Simulation summary

monoclinic NaRhF4 in P21/c was studied in r2SCAN with spin–orbit coupling, where its r2SCAN band gap with spin-orbit coupling equals 1.51 eV.